When chalcopyrite zinc tin phosphide ((110)-plane biaxial strain: +3%) is calculated with PBEsol+D3, the cell volume per atom is 23 Å³/atom.
When Li2BaSiO4 (lithium barium orthosilicate) (space group I-42m, #121) is calculated with HSE06 hybrid DFT, the electron band mass is 0.50 mₑ.